Task: estimate the DFT-r2SCAN result for HfTaNb3 (Cmcm).
Answer: resistivity times mean free path along worst axis 10.1 ×10⁻¹⁶ Ω m²

Q: What does DFT-r2SCAN give for Y2Ru2Si2B (C2/m)?
A: The absorption of a small sphere in water (400 to 700 nm) is 13 μm²/μm³ and the absorption of a small sphere in water (700 to 1350 nm) is 6.2 μm²/μm³.

Task: estimate the DFT-r2SCAN result for La2Pd3AlSn4 (P-4m2).
Answer: volume 22.9 Å³/atom

Q: What does r2SCAN+rVV10 give for Cs2ReO2S2 (C2/c)?
A: The mean Bader basin volume (Cs) is 35.9 Å³, the mean Bader basin volume (Re) is 14.8 Å³, the mean Bader basin volume (O) is 17.2 Å³ and the mean Bader basin volume (S) is 34.2 Å³.